Computed values

CaMgLa2Ga8 (P-4m2), 1 + 1 superlattice | DFT-r2SCAN | formation energy: -0.4 eV/atom
Ca₂Ni₃CuSiGe (No. 156), 1 + 1 superlattice | WC | calculated band gap: 0.0 eV
NaLiTa₂O₆ (No. 146), 2 + 2 superlattice | DFT-r2SCAN | calculated band gap: 4.0 eV
BaMgSbH (No. 129) | DFT-PBEsol | mean electron effective mass: 0.43 m_e